| Compound | Space group | Theory | Mean density of states in a window of roughly ±0.4 eV centred on EF [states/eV per atom] | Maximum phonon frequency at Γ (simulation cell) [cm-1] | ΔE_mix vs. I4/mmm W2IrCu and I4/mmm Mo2IrCu [meV atom⁻¹] |
|---|---|---|---|---|---|
| MoWIrCu | F222 | r2SCAN meta-GGA | 0.894 | 230.1 | -4.916 |